crystal; space group; system; functional; remark; result
GaInFeMn; Pmmm, no. 47; (010) biaxial strain, ε = -2%; hybrid DFT (HSE06); -; net magnetization 1.7 μ_B/atom
In3Y2SbTe6; Cm; -; N12-SX; -; calculated Eg 0.9 eV
AgCu2Ba3O6; C2/m, no. 12; -; hybrid DFT (HSE06); -; calculated Eg 0.0 eV
NiN; F-43m; -; BEEF-vdW; -; "N(E) within ~0.2 eV of EF 0.955 states/eV per atom; mean carrier speed at the Fermi energy 4.655 10⁵ m/s"
fluorite-type Sn2Pt; Fm-3m, no. 225; +2.4% biaxial strain in (110), no Poisson relaxation; hybrid DFT (HSE06); -; calculated Eg 0.0 eV
V3O4; I4/mmm; on the lattice of Ti3O4; N12; doubtful; "N(E) within ~0.2 eV of EF 0.914 states/eV per atom; spin polarisation near the Fermi level 31.14 %; max. atomic spin moment ms 1.499 Bohr magnetons"
ZrAl3; P4/mmm, no. 123; -; r²SCAN+rVV10; -; "N(E) within ~0.2 eV of EF 0.688 states/eV per atom; mean carrier speed at the Fermi energy 4.511 10⁵ m/s"
NiAgCu3Al2; Cm; -; MACE-MPA-0 (machine-learned potential); -; incompressibility 126 GPa
Al2In2P3As; P-4m2, no. 115; using the In2Ga2P3As cell parameters; hybrid DFT (HSE06); -; lowest optical phonon frequency at Γ (imaginary shown as negative) 55.58 cm-1
Sc3In; P63/mmc; on the lattice of Ti3In; hybrid DFT (HSE06); -; calculated Eg 0.0 eV
Cs2TeCl4IBr; I4mm, no. 107; -; PET-OMat-S (machine-learned potential); -; Γ-point frequency of the computational cell's topmost phonon branch 252.6 cm-1
C15 Pd2Sr; -; -; optB86b-vdW; -; N(E) within ~0.2 eV of EF 0.466 states/eV per atom
Sn3Cu4Au; Pmm2, no. 25; -; DFT (LDA); -; atomic volume 17 Å³ per atom
perovskite RuYO3; -; (010) biaxial strain, ε = +0.8%; DFT (PBEsol); without LO-TO splitting; top zone-centre optical mode 596 cm-1
CClF3; Cmc21, no. 36; at 6 GPa; MACE-MPA-0+D3(BJ) (machine-learned potential); -; lowest optical phonon frequency at Γ (imaginary shown as negative) 77.73 cm-1
SrMgAg5; I-4m2; -1.5% uniaxial strain along [001]; mBEEF; -; N(E) within ~0.2 eV of EF 0.361 states/eV per atom